DFT (r2SCAN) predicts that KCuF₂ [R3̄m, No. 166] has a computed E_g^dir of 3.020 eV.

r2SCAN+D3(BJ)-ATM gives CsYBiH [P3m1, No. 156] a computed E_g^dir of 2.216 eV.